CCN(a) → C2(a) + N(a) on the Al-terminated (110) face of Al3Ta by rev-vdW-DF2 (remark: not checked against measurements) -> reaction energy (each species adsorbed separately) 0.35 eV
gaseous Mo(CO)(CNMe), name: carbonyl(methyl isocyanide)molybdenum by PBE0-D3(BJ)//ωB97X-D3(BJ) (remark: the singlet is spin-contaminated, so the true gap is probably about twice this; a ground state's spin is unsure) -> electronic energy of the singlet relative to the triplet 0.24 eV